Computed values

triclinic HfSnGe2Si2N8 (No. 1), Va_Ge^{×} defect (site 1 of 2), 28-atom supercell; DFT-r2SCAN (remark: doubtful); largest single-site spin moment (m_max) 0.514 Bohr magnetons